Simulation summary

With r2SCAN, we obtain for SrYPd2 (001) in Pmmn, No. 59 an electron work function of 2.20 eV.
Calculations on ThRh2 (11-20) in P6_3/mmc, No. 194 with PBE yield an electron work function of 3.56 eV.